DFT results

Formula, Symmetry, Theory, Volume at 300 K with vibrations by a learned potential [Å³ per atom]
Pd-In-Sn compound Pd₂In₃Sn, Pmma, "a learned potential, at 300 K with vibrations, on a structure that the potential relaxed and DFT didn't", 21.52